Computed values

| Crystal | Case | Functional | Remark | Energy of the solute at its most stable segregation site minus that on a substitutional site in bulk Al₃Sc [eV] |
|---|---|---|---|---|
| substitutional Ag on the Al site at the Σ5 (310)[001] symmetric tilt grain boundary in L1₂-ordered Al₃Sc | one solute atom per 1.06 nm² | RPBE | not checked against measurements | -0.43 |
| substitutional Mo on the Al site at the Al₃Sc(111)/Ru(0001) coincidence interface | one solute atom per 0.87 nm², matched at 3:13 surface cells, rotated by 16.1°, Ru strained by 2.7% and 2.7% | RPBE | not checked against measurements; an idealized interface, with no sites tried inside the Ru | -0.11 |
| W in place of Al at the Al₃Sc(111)/AlN(0001̄) (wurtzite, N-terminated) coincidence interface | one solute atom per 1.16 nm², matched at 4:13 surface cells, rotated by 13.9°, AlN strained by 3.2% and 3.2% | PBEsol | not checked against measurements; an idealized interface, with no sites tried inside the AlN | -1.04 |
| Co substituting for Al at the coincidence interface of Al3Sc(111) with Ta-terminated WC-type TaN(0001) | one solute atom per 0.87 nm², matched at 1:4 surface cells, rotated by 0°, TaN strained by -1.6% and -1.6% | PBEsol | not checked against measurements; an idealized interface, with no sites tried inside the TaN | 0.47 |
| Ti on the Sc site at the coincidence interface between Al₃Sc(111) and N-terminated TiN(111) | one solute atom per 0.87 nm², matched at 1:4 surface cells, rotated by 0°, TiN strained by -3.4% and -3.4% | RPBE | not checked against measurements; an idealized interface, with no sites tried inside the TiN | -0.02 |